Computed values

According to DFT (PBEsol), a (100) slab of orthorhombic hafnium molybdenum silicide (HfMoSi) (Pnma) (film 10.4 angstroms in thickness) has a work function φ of 3.41 eV.
At the DFT (PBEsol) level, a (010) slab of orthorhombic palladium nickel silicide (PdNiSi$_{2}$) (Pmc2$_{1}$) (film 11.7 angstroms in thickness) shows a work function φ of 4.37 eV.
At the r2SCAN meta-GGA level, the (010) monoclinic CSi$_{4}$ surface (C2/m) (film 3.5 angstroms in thickness) shows a work function φ of 4.67 eV.
According to DFT (PBE), the (001) C49 TiSi$_{2}$ surface (film 3.6 angstroms in thickness) has a work function φ of 4.13 eV. Experimentally, TiSi2 (Fddd) has a work function of 4.1 eV.